Computed values

r2SCAN meta-GGA gives the (21-31) surface of Zr2WRe3 (space group R-3m) a work function of 3.86 eV.